{"formula": "Si₀.₅Ge₀.₅(100)-p(2×2) (clean, asymmetric-dimer model)", "case": "W atom (in F5W; bonded to 5 F, and to 2 Ge of the surface) of reacted WF6 (split into F5W (on Ge and Si) and F (on Si)), adsorbed at an areal density of 0.82/nm²", "xc": "r²SCAN on r²SCAN+rVV10 geometries", "remark": "one random arrangement of the alloy; other products may be lower; less sure, as electrons probably drifted into a level that the hole pulls down", "Bader charge of W (with the core hole, counting its charge) [e]": 2.23, "adsorbate's gain of Bader electrons with the core hole (which overstates the charge transfer)": 1.06}
{"formula": "amorphous InGaZnO4 (cooled at 270 K/ps)", "case": "In atom (bonded to 6 O; 3.93 Å from the defect) at an O vacancy with one H 4.0 Å away (charge +1; as H on metal; the missing O was bonded to 1 In and 2 Zn; the metals nearest to the vacant site are Zn at 1.8 Å, In at 2.2 Å, Zn at 2.3 Å, In at 2.8 Å and Ga at 3.1 Å)", "xc": "LAK on r²SCAN geometries", "remark": "such values missed their lab check, which had only other elements; a learned potential made the glass; includes a lasting rearrangement of the glass", "quadrupole coupling C_Q of ¹¹⁵In [MHz]": -211}
{"formula": "gas-phase silylation Pt(CH3)3Cp + SiH4 → Pt(SiH3)(CH3)2Cp + CH4", "xc": "ωB97M-V//ωB97X-D3(BJ)", "remark": "not checked against measurements", "reaction enthalpy at 298 K [kJ/mol]": -125.4, "Gibbs energy of reaction at 100 °C and 1 bar [kJ/mol]": -121.7, "Gibbs energy of reaction at 200 °C and 1 bar [kJ/mol]": -120.4, "Gibbs energy of reaction at 300 °C and 1 bar [kJ/mol]": -119.1, "Gibbs energy of reaction at 400 °C and 1 bar [kJ/mol]": -117.7}
{"formula": "amorphous In-Ga-Zn-O (In:Ga:Zn = 10:1:1)", "case": "O atom (bonded to 3 In at 2.02 to 2.19 Å), pristine structure from quench run 5", "xc": "HSE06 on r²SCAN geometries", "remark": "such values missed their lab check; a learned potential made the glass", "quadrupole coupling C_Q of ¹⁷O [MHz]": 5.17}
{"formula": "sapphire (Al₂O₃)", "case": "nearest-neighbor N_O–Y_Al pair, charge 0, spin 1/2, about C1 symmetry, nucleus: Al with 5 O at 1.83 to 1.99 Å and 1 N at 1.92 Å, 1.92 Å from the atom with the most spin", "xc": "hybrid DFT (HSE06)", "remark": "the isotropic part lacks core polarization", "principal ²⁷Al hyperfine value (smallest in size) [MHz]": -23.2, "principal ²⁷Al hyperfine value (middle in size) [MHz]": -27.2, "principal ²⁷Al hyperfine value (largest in size) [MHz]": -27.3}
{"formula": "isolated Bi adatom on the bare InAs(110) surface", "xc": "rev-vdW-DF2", "remark": "the same calculation in r2SCAN+rVV10 missed its lab check on barriers", "hopping diffusion barrier in the second easiest direction [eV]": 1.070}
{"formula": "aqueous [FeBr(H2O)5]⁺", "case": "octahedral, quintet", "xc": "ωB97M-V/SMD//B3LYP-D4 with 12 explicit outer waters", "total intrinsic atomic orbital charge on the outer waters [e]": 0.35}
{"formula": "ordered Hf₀.₅Zr₀.₅O₂", "sg": "Pc, no. 7", "case": "nearest-neighbor W_Hf–Hᵢ pair, spin-polarized, total moment 2 μB at charge state -1 and 1 μB at charge state -2, not the lowest-energy structure but a metastable one at charge state -1", "xc": "DFT (r2SCAN)", "remark": "such barriers missed their lab check, and real ones can be far lower", "classical capture barrier from the configuration-coordinate curves (electron capture at charge -1) [eV]": 0.03, "Marcus capture barrier (electron capture at charge -1) [eV]": 0.02}